B1 LaSe(110) slab, slab thickness = 12.8 Å / PET-OMAD-S (machine-learned potential) / surface energy: 0.70 J/m²
Th$_3$Ge$_2$(101) slab (P4/mbm), slab thickness = 3.6 Å / PET-OMat-S (machine-learned potential) / surface energy: 1.43 J/m²